First-principles data

According to GFN1-xTB (tight binding), ordered Ga$_{0.5}$Al$_{0.5}$P (P3m1) (+2% biaxial strain in the (0001) plane) has an energy relative to the unstrained cell of 8.196 meV/atom and a mean in-plane stress, positive in tension of 2.880 GPa.
At the RPBE level, cubic diamond (C) (+1.6% uniaxial strain along [001]) shows an energy relative to the unstrained cell of 4.453 meV/atom and a uniaxial stress, positive in tension of 15.85 GPa.
At the LDA level, zinc-blende BeS (F-43m) (-0.5% uniaxial strain along [110]) shows an energy relative to the unstrained cell of 0.192 meV/atom and a uniaxial stress, positive in tension of -0.897 GPa.
According to optB88-vdW, rock-salt NaCl (+1.5% biaxial strain in the (001) plane) has an energy relative to the unstrained cell of 1.209 meV/atom and a mean in-plane stress, positive in tension of 0.940 GPa.
At the PET-MAD-S 1.6+D3(BJ) (machine-learned potential) level, wurtzite AlN (-2.25% biaxial strain in the (0001) plane, other dimensions held) shows an energy relative to the unstrained cell of 17.70 meV/atom and a mean in-plane stress, positive in tension of -12.94 GPa.
At the PW91 level, zinc-blende ZnS (F-43m) (-2.4% uniaxial strain along [111], other dimensions held) shows an energy relative to the unstrained cell of 5.018 meV/atom and a uniaxial stress, positive in tension of -3.304 GPa.
According to GFN1-xTB (tight binding), InGaAlP3 (P3m1) (+2.4% uniaxial strain along [0001]) has an energy relative to the unstrained cell of 4.706 meV/atom and a uniaxial stress, positive in tension of 2.707 GPa.
At the GFN1-xTB (tight binding) level, InAlPAs (P3m1) (+1.5% biaxial strain in the (0001) plane) shows an energy relative to the unstrained cell of 4.084 meV/atom and a mean in-plane stress, positive in tension of 1.837 GPa.
According to BLYP, ScInGaN$_{3}$ (P3m1) (+0.75% biaxial strain in the (0001) plane) has an energy relative to the unstrained cell of 1.645 meV/atom and a mean in-plane stress, positive in tension of 2.854 GPa.
According to PBE, B3 AlSb (-3% uniaxial strain along [110]) has an energy relative to the unstrained cell of 6.836 meV/atom and a uniaxial stress, positive in tension of -2.424 GPa.
According to PET-OMat-S (machine-learned potential), cubic AlP (-1% biaxial strain in the (001) plane) has an energy relative to the unstrained cell of 1.740 meV/atom and a mean in-plane stress, positive in tension of -1.325 GPa.
At the PET-MAD-S 1.6+D3(BJ) (machine-learned potential) level, bulk Janus 2H-MoSSe (+2% biaxial strain in the (0001) plane) shows an energy relative to the unstrained cell of 10.04 meV/atom and a mean in-plane stress, positive in tension of 4.000 GPa.
At the PET-OMat-S (machine-learned potential) level, BeHgS$_{2}$ (R3m) (+1.2% uniaxial strain along [0001]) shows an energy relative to the unstrained cell of 1.117 meV/atom and a uniaxial stress, positive in tension of 1.496 GPa.
According to PET-OMat-S (machine-learned potential), cristobalite-like BPO$_{4}$ (+1.5% biaxial strain in the (001) plane) has an energy relative to the unstrained cell of 1.384 meV/atom and a mean in-plane stress, positive in tension of 1.320 GPa.
According to vdW-DF-cx, Li3Sb (Fm-3m) (-0.5% uniaxial strain along [111]) has an energy relative to the unstrained cell of 0.159 meV/atom and a uniaxial stress, positive in tension of -0.552 GPa.
According to PBEsol, zinc-blende GaSb (F$\bar{4}$3m) (+2.4% biaxial strain in the (001) plane, other dimensions held) has an energy relative to the unstrained cell of 10.58 meV/atom and a mean in-plane stress, positive in tension of 2.515 GPa.
According to PW91, cubic InP (F$\bar{4}$3m) (+1% biaxial strain in the (111) plane) has an energy relative to the unstrained cell of 2.079 meV/atom and a mean in-plane stress, positive in tension of 1.266 GPa.
According to PET-OMat-S (machine-learned potential), AlB2-type MgB$_{2}$ (P6/mmm) (-1.6% biaxial strain in the (11-20) plane) has an energy relative to the unstrained cell of 6.740 meV/atom and a mean in-plane stress, positive in tension of -6.863 GPa.
According to BKS (force field), stishovite (SiO$_{2}$) (P4$_{2}$/mnm) (+2% uniaxial strain along [110]) has an energy relative to the unstrained cell of 5.596 meV/atom and a uniaxial stress, positive in tension of 11.45 GPa.
At the rigid-ion Morse (force field) level, ZnO (F$\bar{4}$3m) (+1.5% biaxial strain in the (001) plane) shows an energy relative to the unstrained cell of 1.199 meV/atom and a mean in-plane stress, positive in tension of 1.055 GPa.
At the PET-OMat-S (machine-learned potential) level, layered LiRhO2 (R-3m) (-0.8% uniaxial strain along [11-20]) shows an energy relative to the unstrained cell of 0.311 meV/atom and a uniaxial stress, positive in tension of -1.278 GPa.
According to PET-OMat-S (machine-learned potential), NaMgAs (P4/nmm) (-2% biaxial strain in the (001) plane) has an energy relative to the unstrained cell of 4.175 meV/atom and a mean in-plane stress, positive in tension of -1.490 GPa.
According to rigid-ion Morse (force field), Mg3ZnO4 (Pm-3m) (-1% biaxial strain in the (001) plane) has an energy relative to the unstrained cell of 2.024 meV/atom and a mean in-plane stress, positive in tension of -3.538 GPa.
According to PBEsol, CsCl-type AuZn (+0.8% biaxial strain in the (001) plane) (remark: doubtful) has an energy relative to the unstrained cell of -0.770 meV/atom.